Calculated properties

With r²SCAN, we obtain for Mo1 O6 Ta1 V1 (space group P4₂nm) (remark: not the ground state; doubtful) a formation enthalpy of -2.6 eV per atom. With r²SCAN, we obtain for Ge2 Hf1 O8 Zr1 (space group Pm) a formation enthalpy of -2.7 eV per atom.